First-principles data

| crystal | method | remark | per-path rate constant for adatom exchange with a surface atom at 25 °C [s⁻¹] | per-path rate constant for adatom exchange with a surface atom at 100 °C [s⁻¹] | per-path rate constant for adatom exchange with a surface atom at 250 °C [s⁻¹] | per-path rate constant for adatom exchange with a surface atom at 400 °C [s⁻¹] |
|---|---|---|---|---|---|---|
| a single Cu adatom on Cu(100) with Zn in a quarter of its top layer | transition-state theory on r²SCAN+rVV10 | not checked against measurements; the added element's arrangement is assumed; the prefactor is assumed, and may be tenfold off | 1.4 | 440 | 310000 | 1.2e+07 |